RPBE on r2SCAN geometries gives Zn on Ti's site in amorphous Ti42C17N41 (mean over sites) (remark: not checked against measurements; a learned potential made the glass; some hops end in hardly any well; other atoms move most in some hops; some hops differ from the host atom's; sites were chosen for an easy hop of the host's atom) a relative activation energy for vacancy hopping vs Ti (barrier difference less binding) of -1.31 eV.